DFT results

Formula, Symmetry, System, Theory, Remark, Result
Nb2Co3Al(10-10) surface, P6_3/mmc, d_slab = 8.4 Å, HSEsol, doubtful: it includes the strain energy of another functional's geometry, surface formation energy 2.98 J/m²
W2CoPt(100) surface, I4/mmm, d_slab = 9.4 Å, BLYP, doubtful: it includes the strain energy of another functional's geometry, surface formation energy 2.17 J/m²
MgZn3SeTe3, Cm, "neutral Se on the Te site (Se_{Te}) (next to 2 Mg and 2 Zn), pure-element reservoirs, 32-atom supercell", DFT-r2SCAN, doubtful: it includes the strain energy of another functional's geometry, ΔE_f -0.79 eV
Cs2GeCl5Br(100) surface, I4mm, d_slab = 3.7 Å, DFT-HSE06, -, calculated energy gap 3.65 eV
GaAl3P2Sb2(010) surface, Cm, d_slab = 4.1 Å, DFT-r2SCAN, -, conduction band minimum below the vacuum level 3.67 eV
K2HSBr, P2_1/m, -, rVV10, -, calculated widest band gap in the vicinity of the Fermi level 3.096 eV; calculated occupied-unoccupied gap 3.096 eV
AuAgCuIn, P3m1, "neutral Cu on the Ag site (Cu_{Ag}), 36 atoms per supercell", DFT-r2SCAN, "doubtful: the cells may differ in a second way, such as a distortion that only some of them made, so their differences needn't come from the stated change", maximum host-atom displacement Δr_max 0.320 Å
MgRuFeP2, I-4m2, "neutral Fe on the Mg site (Fe_{Mg}), pure-element reservoirs, 25-atom supercell", DFT (LDA), doubtful: it includes the strain energy of another functional's geometry, ΔE_f 2.52 eV
Ca2Mg2CuP3, P63/mmc, -, RS-DDH, -, calculated widest band gap in the vicinity of the Fermi level 1.123 eV; calculated occupied-unoccupied gap 1.123 eV
KGdPdO3, C2/m, -, DFT-PBEsol, -, net magnetic moment μ 1.17 Bohr magnetons per atom
LaCuW2O8, P-1, -, DFT-HSE06, -, calculated widest band gap in the vicinity of the Fermi level 2.901 eV; calculated occupied-unoccupied gap 2.901 eV
SrMnNiAs2(100) surface, I-4m2, d_slab = 4.0 Å, DFT (LDA), doubtful: it includes the strain energy of another functional's geometry, surface formation energy 1.16 J/m²
Rb3KAg2P2, Pm, "Cd replacing Ag (Cd_{Ag}), 1 out of 8", DFT-HSE06, -, substitution energy 0.96 eV
Ag3Cu2Al3, P3m1, -, DFT-PBEsol, -, "near-Fermi-level density of states (DOS, window half-width ≈ 0.4 eV) 0.309 states/eV per atom"
Nb10SeO3, Amm2, -, HSE06+D3(BJ), -, E_f -0.85 eV atom⁻¹
TaV5Rh2, P-4m2, -, BEEF-vdW, -, "near-Fermi-level density of states (DOS, window half-width ≈ 0.4 eV) 1.039 states/eV per atom"